triclinic sodium orthotitanate (P-1), neutral interstitial H atom, 36-atom simulation cell, with respect to the elemental phases; HSE06 (remark: doubtful: it includes the strain energy of another functional's geometry); formation energy: 2.0 eV
trigonal HfZr<sub>2</sub>B<sub>6</sub> (P-31m), neutral Zr vacancy, 27-atom simulation cell, with respect to the elemental phases; PET-MAD-S 1.6 (machine-learned potential); formation energy: 4.9 eV
tetragonal BaSrFe<sub>2</sub>O<sub>6</sub> (P4/mmm), neutral Sr vacancy, 40-atom simulation cell, with respect to the elemental phases; r2SCAN; formation energy: 9.5 eV
MgPt9Al2 (P4/mmm), neutral Pt vacancy (site 1 of 4), 48-atom cell, from the pure elements; HSE06 (remark: doubtful: it includes the strain energy of another functional's geometry); formation energy: 2.2 eV
orthorhombic Ba<sub>5</sub>RhAu<sub>2</sub> (Pbam), neutral Rh vacancy, 32-atom simulation cell, with respect to the elemental phases; SevenNet-0 (machine-learned potential); formation energy: 0.6 eV
cubic YSc<sub>7</sub>N<sub>8</sub> (Fm-3m), neutral Sc vacancy (site 1 of 2), 32-atom simulation cell, with respect to the elemental phases; r²SCAN+D3(BJ)-ATM; formation energy: 10.1 eV
rhombohedral Cd<sub>7</sub>S<sub>2</sub>Te<sub>5</sub> (R3m), neutral Cd vacancy (site 3 of 7), 42-atom simulation cell, with respect to the elemental phases; r2SCAN; formation energy: 2.7 eV
monoclinic Fe<sub>3</sub>CoPd<sub>2</sub>Ni<sub>6</sub> (Pm), neutral antisite Co on the Pd sublattice (next to 4 Fe, 6 Ni and 2 Pd), 24-atom simulation cell, with respect to the elemental phases; r2SCAN; formation energy: 0.1 eV
SrCaGaSi (Amm2), neutral Sr vacancy, 28-atom cell, from the pure elements; r²SCAN+SOC (remark: doubtful: it includes the strain energy of another functional's geometry); formation energy: 2.9 eV
hexagonal SrIr<sub>6</sub>SiAs<sub>3</sub> (P-6m2), neutral antisite Ir on the As sublattice, 33-atom simulation cell, with respect to the elemental phases; PET-OMat-S (machine-learned potential); formation energy: 1.7 eV
rhombohedral Ca<sub>4</sub>MgSe<sub>5</sub> (R-3m), neutral Se interstitial, 40-atom simulation cell, with respect to the elemental phases; PBEsol; formation energy: 1.8 eV
rhombohedral BaPdZnAl (R3m), neutral antisite Pd on the Zn sublattice, 32-atom simulation cell, with respect to the elemental phases; MS1 (remark: doubtful: it includes the strain energy of another functional's geometry); formation energy: -0.6 eV
monoclinic magnesium niobate (P2<sub>1</sub>/c), neutral O interstitial, 36-atom simulation cell, with respect to the elemental phases; PBEsol; formation energy: 1.4 eV
Ir3Rh (C2/m), neutral Ir-on-Rh antisite, 32-atom cell, Ir-rich; PET-OMAD-S (machine-learned potential); formation energy: 0.0 eV
trigonal Pt<sub>2</sub>Ni<sub>2</sub>Cu<sub>2</sub>Al<sub>9</sub> (P-3m1), neutral Al vacancy (next to 6 Al, 4 Cu and 1 Pt), 45-atom simulation cell, with respect to the elemental phases; HSE06 (remark: doubtful: it includes the strain energy of another functional's geometry); formation energy: 1.8 eV
hexagonal Pd<sub>6</sub>Ag<sub>2</sub>Ge (P-62m), neutral Ag vacancy, 27-atom simulation cell, with respect to the elemental phases; PET-OMat-S (machine-learned potential); formation energy: 1.2 eV